Calculated properties

- monoclinic Lu₂Se₃ (P2₁/m, No. 11): optB86b-vdW (remark: doubtful: it includes the strain energy of another functional's geometry) E − E(R3̄c) 29.98 meV atom⁻¹